Within SevenNet-0 (machine-learned potential), In5P2Sb3 (I-4m2) is found to have an elastic constant C44 of 14.84 GPa, a Poisson's ratio (Hill average) of 0.359, a Vickers hardness (empirical estimate) of 1.897 GPa, a longitudinal speed of sound in a polycrystal of 3.328 km/s, a transverse speed of sound in a polycrystal of 1.562 km/s and an elastic Debye temperature of 164.4 K.